1. tetragonal NbTiSr<sub>2</sub>O<sub>6</sub> (P4/mmm, #123), biaxially strained by +2.4% in the (100) plane, cell otherwise fixed: r2SCAN calculated electronic band gap 0.00 eV
2. GeSiO4 (P21): HSEsol calculated electronic band gap 6.01 eV